| compound | symmetry | theory | result |
|---|---|---|---|
| RbNaCoBr4 | P21/m | r²SCAN+U+rVV10 | avg. spin mag. moment per Co (own + induced) 3 μ_B |
| monoclinic C8H5CoKO5 | C2/c, No. 15 | r²SCAN+rVV10 | closest H–O contact distance 0.96 Å; closest H–C contact distance 1.08 Å; closest C–O contact distance 1.26 Å; C–C nearest-neighbor distance 1.39 Å; closest Co–O contact distance 1.96 Å; closest K–O contact distance 2.64 Å |
| rhombohedral AcAmN2 | R-3m, No. 166 | DFT (r2SCAN) | μ_Ac 0.05 μ_B; μ_Am 5.58 μ_B; μ_N -0.26 μ_B |
| EuGe2O5 | C2/c | DFT (r2SCAN) | volume per atom 12 Å³ per atom |
| monoclinic RbSrTiCl6 | Cc, No. 9 | r²SCAN+U+rVV10 | average net Bader charge per Rb atom 0.87 e; average net Bader charge per Sr atom 1.66 e; average net Bader charge per Ti atom 1.92 e; average net Bader charge per Cl atom -0.74 e |
| Sc2RuPdC | P4/mmm | DFT (r2SCAN) | DOS at the Fermi level 0.48 per eV per atom |
| monoclinic AgInGa4 | C2/m, No. 12 | DFT (r2SCAN) | electron occupation of the 4s subshell per gallium atom 1.2; EF-referenced center of mass of the occupied Ga 4s partial DOS -5.84 eV; electron occupation of the 4p subshell per gallium atom 2.0; EF-referenced center of mass of the occupied Ga 4p partial DOS -4.05 eV |
| monoclinic RbAgBaI4 | P2_1/m, No. 11 | r²SCAN+rVV10 | avg. Bader vol. (Rb) 30.7 Å3; avg. Bader vol. (Ag) 23.9 Å3; avg. Bader vol. (Ba) 29.4 Å3; avg. Bader vol. (I) 52.0 Å3 |